Computed values

At the hybrid DFT (HSE06) level, an ordinary Si-Si bond close to the interface of SiO2 with Si0.5Ge0.5(001) coherently strained to Si (1.6 Å into the Si0.5Ge0.5 from interface 1, at a site bonded to 1 Ge + 1 O + 2 Si) (remark: one site in one model) shows a shortest distance across the site, Si-Si (charge state +1) of 2.69 Å.